Crystal  Space group  Case  Method  Spin density integrated over the atom's Voronoi cell [electrons]
3C-SiC  F-43m, #216  H_i–C_Si complex, 3C polytype, charge 0, spin 1/2, about C3v symmetry, nucleus: Si with 4 C at 1.88 to 1.90 Å, 2.63 Å from the atom with the most spin, mean of 3 alike  PBEsol on HSE06 geometries  0.026
monoclinic HfO2  P2_1/c, #14  Ta_Hf–Lu_Hf complex, charge +1, spin 1/2, about C1 symmetry, nucleus: Lu with 7 O at 2.15 to 2.33 Å, part of the defect, 2.33 Å from the atom with the most spin  r²SCAN on HSE06 geometries  0.004